Fe9B2As4 (I-42m) was studied in r2SCAN, where its site magnetic moment (max.) equals 2.45 Bohr magnetons, its J_s equals 1.10 T, its absolute spin polarisation at the Fermi level equals 23 % and its energy gain of the FM state over the most stable alternative spin configuration equals -10 meV per magnetic atom.
F6NiSr2 (Pbca) was studied in r2SCAN+U+rVV10, where its site magnetic moment (max.) equals 1.72 Bohr magnetons, its J_s equals 0.00 T and its energy gain of the FM state over the most stable alternative spin configuration equals -25 meV per magnetic atom.
Within r2SCAN, AgS8Ta4 (P3m1) (remark: the magnetic order is undecided) is found to have a site magnetic moment (max.) of 0.23 Bohr magnetons, a J_s of 0.00 T, an absolute spin polarisation at the Fermi level of 0.00 % and an energy gain of the FM state over the most stable alternative spin configuration of -3 meV per magnetic atom.
Zr35TaReAl17C18 (P3m1) was studied in r2SCAN (remark: the magnetic order is undecided), where its site magnetic moment (max.) equals 0.13 Bohr magnetons, its J_s equals 0.01 T and its absolute spin polarisation at the Fermi level equals 4 %.
GaVI3 (R3c) was studied in r2SCAN+rVV10, where its site magnetic moment (max.) equals 2.67 Bohr magnetons, its J_s equals 0.21 T and its energy gain of the FM state over the most stable alternative spin configuration equals 2 meV per magnetic atom.
Within r2SCAN, Cr4NNb (P4/nmm) is found to have a site magnetic moment (max.) of 2.60 Bohr magnetons, a J_s of 0.00 T, an absolute spin polarisation at the Fermi level of 0.00 % and an energy gain of the FM state over the most stable alternative spin configuration of -262 meV per magnetic atom.
Within r2SCAN+U, GeO6V2 (P42/mnm) is found to have a site magnetic moment (max.) of 0.81 Bohr magnetons, a J_s of 0.00 T and an energy gain of the FM state over the most stable alternative spin configuration of -9 meV per magnetic atom.
Within r2SCAN, CaIr4O18Sr5 (P1) is found to have a site magnetic moment (max.) of 0.97 Bohr magnetons, a J_s of 0.00 T and an energy gain of the FM state over the most stable alternative spin configuration of -80 meV per magnetic atom.
Within r2SCAN, Ga5Mn3Ni8 (Pm-3m) is found to have a site magnetic moment (max.) of 3.68 Bohr magnetons, a J_s of 0.85 T, an absolute spin polarisation at the Fermi level of 47 % and an energy gain of the FM state over the most stable alternative spin configuration of 58 meV per magnetic atom.
Within r2SCAN+U, wadsleyite-type GeMn2O4 is found to have a site magnetic moment (max.) of 4.23 Bohr magnetons, a J_s of 0.00 T and an energy gain of the FM state over the most stable alternative spin configuration of -50 meV per magnetic atom.
ZnRuF7 (Imma) was studied in r2SCAN, where its site magnetic moment (max.) equals 1.57 Bohr magnetons, its J_s equals 0.00 T and its energy gain of the FM state over the most stable alternative spin configuration equals -2 meV per magnetic atom.
Within r2SCAN, Co4Mn3CrS8 (P-4) is found to have a site magnetic moment (max.) of 4.07 Bohr magnetons, a J_s of 0.27 T and an energy gain of the FM state over the most stable alternative spin configuration of -250 meV per magnetic atom.